Computed values

| formula | symmetry | case | method | remark | E_vac − E_VBM [eV] |
|---|---|---|---|---|---|
| BNbO4 | I41/amd | (110) surface, 8.9 Å film | PBE0@PBE | - | 9.49 |
| WSSe | Cm | sheet, 3 layers | LDA | doubtful | 5.25 |